Calculated properties

Au3Cu (Pm-3m), Pd substituting for Cu, 1 in 8 by HSE06 -> substitution energy E_sub -0.15 eV